{"compound": "thermal ALD of W on W(110) using W(CH3)6 and H2O2", "system": "doses: 10 Pa for 2 s then 100 Pa for 10 s, with 5 s purges", "method": "a mean-field microkinetic model on RPBE//rev-vdW-DF2 (worse than guessing on published processes)", "remark": "this model missed its lab check; the model has no sink for the precursor's carbon, so any that stays limits growth; saturation is unsure, as dense layers rebuild the surface; no growth of W, with solid W17O47 favoured; that may be false, as this functional puts deposition too far uphill", "net GPC (W, 100 °C) [atoms/nm²]": 0.00, "net GPC (W, 400 °C) [atoms/nm²]": 0.00}